Computed values

Al3Ni2Ru in P4/mmm
functional: PBEsol
ρ(300 K): 9.5 μΩ-cm

Zr6AlSn in P4/mmm
functional: PET-OMAD-S (machine-learned potential)
modulus of rigidity (Hill average): 38.05 GPa
Hill-averaged Young's modulus: 100.7 GPa
elastic stiffness coefficient c11: 120.7 GPa
elastic stiffness coefficient c12: 81.00 GPa
elastic stiffness coefficient c13: 82.07 GPa
elastic stiffness coefficient c33: 121.0 GPa

ZnAu2AgBa in I-4m2
functional: r2SCAN+SOC
electronic density of states near the Fermi level (within about 0.2 eV): 0.417 states/eV per atom

Sn2CdPbTe3Se in Pmmm
functional: PBEsol
cell volume per atom: 29.5 Å^3/atom